Simulation summary

crystal  symmetry  system  functional  remark  result
single Mo atom on freestanding pristine monolayer 1H-WSe₂  -  -  rev-vdW-DF2 on r²SCAN+rVV10 geometries  not checked against measurements; a trap on the path costs more to leave; assumes that the spin changes freely  Eb for penetration through the sheet, from the landing site 0.29 eV
the gas-phase dissociative ionization e⁻ + CrO(OH) → CrO⁺ + OH + 2 e⁻  -  -  B2GP-PLYP-D3(BJ)//ωB97X-D3(BJ)  not checked against measurements; spin-contaminated  0 K thermochemical threshold energy 13.23 eV
interstitially incorporated Sb in amorphous Si₃N₄  -  charge +3, Fermi level at the gap centre, ⟨lowest-energy site⟩ averaged over the simulation cells  r2SCAN meta-GGA  not checked against measurements; a learned potential made the glass; the guest binds to a flaw of the glass in some cells  E_sol vs. bulk Sb 5.11 eV; solution energy relative to a free Sb atom 2.57 eV
surface reaction RuO(acac)(ads) → Ru(acac)(ads) + O(ads) on Ru(101̄1)  -  acac: acetylacetonate  harmonic transition-state theory on RPBE//rev-vdW-DF2  close to its periodic image, so may depend on the cell's size  log10(k_rev/s⁻¹) at 300 °C, per site at unit coverages 7.0
In-Ga-Zn oxide (amorphous, 5:1:3 metal atomic ratio)  -  O atom (bonded to 4 In; 3.91 Å from the defect) at an O vacancy holding one H (charge +1; as H on metal; the missing O was bonded to 3 In and 1 Ga; nearest metals Ga at 1.8 Å, In at 2.2 Å, In at 2.3 Å, In at 2.3 Å and In at 3.4 Å)  r2SCAN meta-GGA  not checked against measurements; a learned potential made the glass; without the cell's charged background, about 0.2 eV higher per unit of positive charge; with the core hole its sign may differ  ΔEB(O 1s, initial state) with respect to the pristine-film O average 0.33 eV; initial-state oxygen 1s core-electron binding energy minus that of the same atom without the defect 0.23 eV
H loss from adsorbed NH₃ to give NH₂* and H* on Rh(111) after preadsorption of 1.3 C5H5 per nm²  -  1.57 nm² surface supercell  harmonic transition-state theory on optB88-vdW//rev-vdW-DF2  the same calculation in rev-vdW-DF2 missed its lab check on clean surfaces' barriers  log₁₀ of the forward rate constant kf (s⁻¹) at 200 °C 0.8; log₁₀ of the forward rate constant kf (s⁻¹) at 300 °C 2.9; log₁₀ of the forward rate constant kf (s⁻¹) at 400 °C 4.4; log10(k_rev/s⁻¹) at 300 °C, per site at unit coverages 3.7; log₁₀ of the reaction probability per gas-surface collision at 300 °C, without blocking by the layer -4.6
CCHCHCC(C)O/Ir(211)  -  -  rev-vdW-DF2  -  net Bader charge of the adsorbate -0.89 e; ΔΦ upon adsorption (1 adsorbate per 1.09 nm²) -0.12 eV; harmonic ν_max of the adsorbate 3113 1/cm
an isolated pair of neutral He and Sn atoms  -  lowest electronic state found, relative to the separate atoms  scalar-relativistic Hartree-Fock  not checked against measurements  interatomic potential at 0.35 Å 605.4 eV; interatomic potential at 0.4 Å 428.5 eV; interatomic potential at 0.45 Å 311.9 eV; interatomic potential at 0.5 Å 233.5 eV; interatomic potential at 0.6 Å 140.2 eV; interatomic potential at 0.7 Å 88.96 eV
methylated a-SiO₂ slab modeling SiOCH, bearing 2.8 Si-CH₃ groups and 1.4 OH groups per nm²  -  reaction O-H* + Ru(chd)(CO)3 → O-Ru(CO)3(chd·H)* (Ru(chd)(CO)3 = tricarbonyl(1,3-cyclohexadiene)ruthenium) at a full inhibitor layer of acetic acid (bound by AcOH + OH* → C2H3O2* + H2O; 0.7 per nm²), 1.45 nm² surface unit cell  ωB97M-V//r²SCAN+rVV10  not checked against measurements; one patch of a glass that a learned potential made; the slab may have a lower form  E(adsorbed products) − E(separated reactants) 1.79 eV
h-BN  P6₃/mmc, no. 194  Ge substitutional on B  r²SCAN+rVV10  -  QTAIM charge of the Ge atom with the defect in the +1 charge state 2.18 e; QTAIM charge of the Ge atom with the defect in the 0 charge state 1.61 e; QTAIM charge of the Ge atom with the defect in the -1 charge state 1.16 e
bixbyite In2O3  Ia-3  Mg on In's site next to Si on In's site, charge 0, on the In site with 6 O at 2.13 to 2.23 Å, atom: Mg with 5 O at 2.05 to 2.17 Å, part of the defect  r²SCAN ΔSCF  such values missed their lab check, which had only other elements; the frozen core may make Mg's shifts 10 to 20% too large  Mg 2p core-level binding energy shift relative to substitutional Mg on the In site in charge state -1 0.66 eV; Mg 2p BE shift due to initial-state effects, relative to the Mg-on-In defect at q = -1 0.65 eV; final-state relaxation contribution to the Mg 2p BE shift (reference: Mg on the In sublattice at charge -1) 0.01 eV
Y2Ir3Si5  Ibam  r2SCAN structure, axes c < a < b  r²SCAN + Boltzmann transport with a constant mean free path  this method missed its lab check; the bands' parts of the mean Hall coefficient nearly cancel, so unequal scattering could change even its sign  1/(e·abs(mean RH)) at 295 K 6.07 ×10²² cm⁻³; Hall mobility μH at 295 K per nanometer of mean free path 0.350 cm2/V·s
gas-phase dissociative electron attachment e⁻ + MoMeCl5 → MoMeCl4 + Cl⁻  -  -  B2GP-PLYP-D3(BJ)//ωB97X-D3(BJ)  not checked against measurements  0 K thermochemical threshold energy -1.96 eV
gas-phase reaction Hf(MeCp)2Me(OMe) + HF → Hf(MeCp)2MeF + MeOH  -  -  PBE0-D3(BJ)  not checked against measurements  reaction enthalpy change, ΔH_rxn (298 K) -48.5 kJ mol⁻¹; ΔrS(298 K, 1 bar) 26 J/(mol K)
BCl₃ on clean GaN(101̄0)  -  not dissociated, surface concentration 1.01E14 cm-2  r²SCAN+rVV10  at best metastable, as a reacted form is lower in r2SCAN+rVV10  deformation energy of the substrate 0.02 eV; adsorbate deformation energy 0.03 eV; interaction energy of adsorbate and substrate frozen in their adsorbed geometries -0.70 eV; Ec^nl contribution to E_ads -0.34 eV; zero-point vibrational energy difference upon adsorption 0.01 eV; highest-frequency harmonic mode of the adsorbate 970 1/cm
amorphous InGaZnO4 (cooled at 270 K/ps)  -  O atom (of a hydroxyl; neighbours Zn at 2.03 Å (which has 4 O), In at 2.21 Å (6 O), In at 2.62 Å (6 O); H at 0.978 Å; 0.98 Å from the defect) at an O vacancy holding two H (charge +2; as one H on metal and a hydroxyl; the missing O was bonded to 1 In, 1 Ga and 2 Zn; nearest metals Ga at 1.8 Å, Zn at 2.1 Å, In at 2.3 Å, Zn at 2.5 Å and Zn at 3.3 Å)  r2SCAN meta-GGA  such values missed their lab check; a learned potential made the glass  ¹⁷O QCC (C_Q) -4.12 MHz; electric-field-gradient (EFG) asymmetry η 0.28
gas-phase dissociation IrCp(PF3)⁺ → IrCp⁺ + PF3  -  -  ωB97M-V//ωB97X-D3(BJ)  not checked against measurements  0 K dissociation energy 2.27 eV
monoclinic ZrO2  P21/c  As on Zr's site, charge -1, atom: O with 3 Zr at 2.09 to 2.15 Å and 1 As at 2.64 Å, 2.6 Å from the defect  PBEsol ΔSCF on r²SCAN geometries  such values missed their lab check  ΔEB(O 1s) relative to the same site in the perfect lattice -0.72 eV; O 1s BE shift referenced to the mean over O sites in the pristine host -0.50 eV
amorphous oxide of In and Ga in the atomic ratio 3:1  -  In atom (bonded to 5 O at 2.07 to 2.32 Å) (the higher in coupling of 2 such), non-defective cell, melt-quench realization 4  LAK on r²SCAN geometries  such values missed their lab check, which had only other elements; a learned potential made the glass  QCC C_Q for In-115 387 MHz
pristine MgO(100)  -  etch step SF4(g) → F (on 1 Mg) + SF3 (on 2 Mg and 1 O) (SF4 breaking its S-F bond), 1.41 nm² supercell  r²SCAN+rVV10  -  HOMO level of the slab before the etch step (E_vac = 0) -5.46 eV; slab LUMO energy vs. vacuum before the reaction step -1.39 eV; outward dipole moment of the cell with the products adsorbed, relative to the unreacted surface -0.75 e Å
Pca2₁ HfO₂ with 3.12% Ba on cation sites, compensated by vacancies on 1.56% of O sites  -  0 GPa, Hf₃₁BaO₆₃ quasirandom supercell, single configuration, single domain, 1-axis on the long axis, 3-axis on the polarization vector as defined from cubic fluorite  DFT (PBEsol)  not checked against measurements  piezoelectric coefficient e33 -1.35 C/m²; piezoelectric coefficient e31 -1.56 C/m²; piezoelectric coefficient e32 -1.56 C/m²; piezoelectric coefficient e15 -0.25 C/m²; piezoelectric coefficient e24 0.59 C/m²
polar orthorhombic (Pca21) ZrO2 with Ge on 6.25% of the cation sites  -  stress-free, one quasi-random Zr30Ge2O64 cell  r²SCAN+rVV10  -  V/N_cation 33.84 Å3; average polar distortion amplitude per anion, measured from the fluorite positions 0.234 Å
adlayer of MoCp on Si-terminated Mo3Si(110)  -  1.35 nm² surface supercell  RPBE//rev-vdW-DF2  not checked against measurements; at best metastable in rev-vdW-DF2; a forced packing, past saturation  average formation energy per adsorbate at a coverage of 5.9 nm⁻², relative to bulk Mo and gas-phase CH₄ and H₂ 8.87 eV
the gas-phase reaction SiH3(NEt2) + NH3 → SiH3(NH2) + HNEt2  -  -  PBE0-D3(BJ)  -  magnitude of the imaginary frequency at the transition state 1341 1/cm; length of the N-H bond being cleaved at the first-order saddle point 1.328 Å; length of the Si-N bond being cleaved at the first-order saddle point 1.919 Å; TS N-H bond distance (bond being made) 1.256 Å; TS Si-N bond distance (bond being made) 2.019 Å
La_Al at the 180° domain wall parallel to (112̄0) in hexagonal wurtzite AlN  -  one defect of charge 0 per 107 Å² of armchair inversion boundary  PBEsol on r²SCAN+rVV10 geometries  not checked against measurements; a deeper place may be missing  defect–wall interaction energy, with attraction counted as positive 0.041 eV
near-interfacial As DB backed by one Al and two Ga in the Al₂O₃/GaAs(001) heterostructure (As-terminated substrate)  -  1.0 Å deep in GaAs, measured from interface 2, its As-terminated (001) bottom face adjoining Al₂O₃  HSE06 hybrid DFT  one site in one model  total spin magnetization in charge state +1 0.00 μB; As–As bond length, the shortest bond of the As atom, in charge state +1 2.483 Å; intrinsic atomic orbital (IAO) partial charge of As in charge state +1 -0.08 e
In-Ga-Zn oxide (amorphous, 1:1:2 metal atomic ratio)  -  36 Zn atoms, non-defective cell, melt-quench realization 4  r2SCAN meta-GGA  not checked against measurements; a learned potential made the glass  SD over atoms of the Zn 1s chemical shift (initial state) 0.32 eV; minimum initial-state Zn 1s binding energy shift relative to the mean -0.58 eV; largest positive deviation of the initial-state Zn 1s core-electron binding energy (CEBE) from its mean over the atoms 0.86 eV
subsurface interstitial C under the stepped Mo(321) surface  -  1.8 C atoms/nm², most stable site 2.15 to 4.3 Å deep  RPBE on rescaled rev-vdW-DF2 geometries  the same calculation in rev-vdW-DF2 missed its lab check on pure metals  reaction energy for CH₄(g) → C(absorbed) + 2 H₂(g) (negative if exothermic) 2.59 eV; energy relative to adsorbed C 1.24 eV
HfF4(100) with one added HfF4 unit  -  ligand transfer F* + Hhfac → hfac* + HF, which hands hfac to the added Hf atom (originally bonded to 6 F), 1.52 nm² cell  transition-state theory on ωB97M-V//r²SCAN+rVV10  r2SCAN+rVV10 missed its lab check on barriers; a lower path may exist; the products lie above the transition state  common logarithm of the elementary-step rate constant in s⁻¹ at 150 °C, referenced to the adsorbed state 4.2; common logarithm of the elementary-step rate constant in s⁻¹ at 250 °C, referenced to the adsorbed state 5.8; common logarithm of the elementary-step rate constant in s⁻¹ at 350 °C, referenced to the adsorbed state 7.0
gaseous MoO2Me⁻  -  triplet, anion of: methyldioxomolybdenum  B2GP-PLYP-D3(BJ)//ωB97X-D3(BJ)  the singlet is spin-contaminated, so the true gap may differ much; a ground state's spin is unsure  electronic energy difference (singlet minus triplet) 0.13 eV
phosphosilicate glass with one P to eight Si (modelled as Si32P4O74)  -  reaction Si-O + HCl → Si-Cl + H-O of one molecule with one Si-O bond, at one 1.63 Å bond picked as typical, with the attacked Si bonded to 4 O, and the leaving O to 2 Si at an angle of 156° to the bond  PBE0-D3(BJ) on r²SCAN+rVV10 geometries  not checked against measurements; the glass is a bond-switching model  relative energy ΔE of the reactant complex (free gas + empty glass = 0) -0.45 eV
W-site Mo in amorphous Ni₅₅W₄₅  -  avg. over sites  PBEsol on r²SCAN geometries  not checked against measurements; a learned potential made the glass; only 1 site gave a value; sites were chosen for an easy hop of the host's atom  energy gained on bringing a W vacancy from far away to a neighbouring site 0.00 eV; barrier to jump into a neighbouring W vacancy 0.90 eV